Computed values

Calculations on monoclinic CaBeVN3 [Cc] with r2SCAN meta-GGA yield a crystal density of 3.07 g/cm3, an energy relative to competing phases of 110 meV per atom and an energy of cohesion of 5.32 eV/atom.